Simulation summary

[HSE06 with spin–orbit coupling] AgHg₂InTe₄ (I4̄2m), holes: thermopower at 900 K for a doping level of 1e+18 cm⁻³ = -83 μV/K, thermopower at 900 K for a doping level of 1e+19 cm⁻³ = 247 μV/K, thermopower at 900 K for a doping level of 1e+20 cm⁻³ = 206 μV/K, thermopower at 900 K for a doping level of 1e+21 cm⁻³ = 80 μV/K
[HSE06 with spin–orbit coupling] Cs₂H₄Mg (I4/mmm), holes: thermopower at 900 K for a doping level of 1e+18 cm⁻³ = 778 μV/K, thermopower at 900 K for a doping level of 1e+19 cm⁻³ = 579 μV/K, thermopower at 900 K for a doping level of 1e+20 cm⁻³ = 381 μV/K, thermopower at 900 K for a doping level of 1e+21 cm⁻³ = 185 μV/K
[r²SCAN with spin–orbit coupling] β-BaMo₂O₉Te, electrons (remark: The electrons are so heavy that they may hop rather than move in bands, which the calculation assumes): thermopower at 900 K for a doping level of 1e+18 cm⁻³ = -819 μV/K, thermopower at 900 K for a doping level of 1e+19 cm⁻³ = -621 μV/K, thermopower at 900 K for a doping level of 1e+20 cm⁻³ = -422 μV/K, thermopower at 900 K for a doping level of 1e+21 cm⁻³ = -219 μV/K
[r²SCAN with spin–orbit coupling] AsCaCuO₄ (Imma), holes: thermopower at 900 K for a doping level of 1e+18 cm⁻³ = 729 μV/K, thermopower at 900 K for a doping level of 1e+19 cm⁻³ = 531 μV/K, thermopower at 900 K for a doping level of 1e+20 cm⁻³ = 334 μV/K, thermopower at 900 K for a doping level of 1e+21 cm⁻³ = 145 μV/K